First-principles data

GeSbTe3 [R3m, rhombohedral], nanosheet, 2 layers / r2SCAN-L (remark: doubtful) / workfunction: 4.88 eV
FePd8 [I4/mmm], (110) surface, 11.6 Å film / r2SCAN / workfunction: 4.90 eV
HfBe2 (11-20) [P6/mmm, hexagonal], 7.5 Å film / optB86b-vdW / workfunction: 4.47 eV
AlLa2Mg (110) [P4/mmm, tetragonal], 5.3 Å film / PBEsol / workfunction: 3.27 eV
Al2Co3Mo3 (10-10) [R32, rhombohedral], 8.0 Å film / HSE06 / workfunction: 4.46 eV
Al5Zn2Ba (100) [Immm, orthorhombic], 10.6 Å film / r2SCAN+D3(BJ)+SOC / workfunction: 3.64 eV
Al5Cu2Ni2Ru (110) [P4/mmm, tetragonal], 4.2 Å film / r2SCAN / workfunction: 4.72 eV
Zr4GaSi, (101) film, about 8 Å thick (on the ordered crystal's own axes), with Sn for the outermost Ga / HSE06 / workfunction: 3.47 eV
InAuAg2 (11-20) [P3m1, trigonal], 6.0 Å film / PBEsol / workfunction: 4.33 eV
VHfTaC3 [I4mm], (110) surface, 6.6 Å film / SOGGA / workfunction: 3.48 eV
Co6W7 (10-11) [R-3m, rhombohedral], 8.1 Å film / HSE06 / workfunction: 4.73 eV
Al2ZnNiIr2Zr3 (010) [Amm2, orthorhombic], 6.1 Å film / r2SCAN / workfunction: 3.74 eV
Ir3Hf2Mg (110) [P4/mmm, tetragonal], 4.4 Å film / r2SCAN / workfunction: 4.15 eV
CdHgS2 [R-3m], (10-10) surface, 4.7 Å film / r2SCAN (remark: doubtful) / workfunction: 5.35 eV
AuIrTi4 (110) [P4/mmm, tetragonal], 4.3 Å film / mTASK / workfunction: 3.39 eV
In5NiCo4 (110) [P4/mmm, tetragonal], 4.4 Å film / r2SCAN / workfunction: 4.30 eV
InCuY4 (010) [P2_1/m, monoclinic], 10.4 Å film / LDA / workfunction: 2.15 eV
Ir4Sc5Mg (110) [P4/mmm, tetragonal], 6.6 Å film / HSE06 / workfunction: 3.95 eV
Sc3Sb2Te, film, in (010) orientation,, about 12 Å thick ({110} on the underlying cubic axes), with As for the outermost Sb / HSE03 / workfunction: 3.72 eV
Rh2Si (010) [Pnma, orthorhombic], 7.8 Å film / PBEsol / workfunction: 4.91 eV
Zr3NO [R-3], (0001) surface, 20.8 Å film / PBEsol / workfunction: 4.11 eV
Pd2Pt7 (0001) [P-31m, trigonal], 20.3 Å film / r2SCAN+rVV10 / workfunction: 5.82 eV
Zr8Au [I4/mmm], (001) surface, 4.2 Å film / HSEsol / workfunction: 3.69 eV
BiMgCa, film, in (100) orientation,, about 9 Å thick (on the ordered crystal's own axes), with La for the outermost Ca / HSE06 / workfunction: 3.15 eV